[DFT-r2SCAN] Sr2InSn2 [C2/m]: plasma frequency ωp = 1.38 eV, vF,rms = 3.03 ×10⁵ m/s, figure of merit ρ0λ = 86.1 ×10⁻¹⁶ Ω m², smallest intraband plasma frequency = 1.25 eV, maximum plasma frequency = 1.45 eV, ρλ product along the best axis = 79.9 ×10⁻¹⁶ Ω m²
[DFT-r2SCAN] TiMnCo₂Rh₂Al₂ [P4̄m2, No. 115]: plasma frequency ωp = 2.26 eV, vF,rms = 3.87 ×10⁵ m/s, figure of merit ρ0λ = 39.9 ×10⁻¹⁶ Ω m², smallest intraband plasma frequency = 1.55 eV, maximum plasma frequency = 2.55 eV, ρλ product along the best axis = 32.2 ×10⁻¹⁶ Ω m²